{"compound": "low-cristobalite SiO2(101) carrying 4.9 single (Q³) SiOH groups per 100 Å²", "system": "reaction Ge-O-H* + ZnEt2 → Ge-O-ZnEt* + C2H6 (next cycle's ligand exchange; following O-H* + GeCl4 → O-GeCl3* + HCl and then O-GeCl3* + H2O → O-GeCl2(OH)* + HCl and then O-GeCl2(OH)* + H2O → O-GeCl(OH)2* + HCl and then O-GeCl(OH)2* + H2O → O-Ge(OH)3* + HCl; the grafted Ge is bonded to one O of the surface), calculated in a cell of 1.63 square nanometers", "method": "transition-state theory on HSE06-D3(BJ)//r2SCAN+rVV10", "remark": "r2SCAN+rVV10 missed its lab check on barriers", "decadic logarithm of the unimolecular rate constant (s⁻¹) for reaction of the adsorbed complex at 300 °C": 5.5, "decadic logarithm of the unimolecular rate constant (s⁻¹) for reaction of the adsorbed complex at 400 °C": 6.6}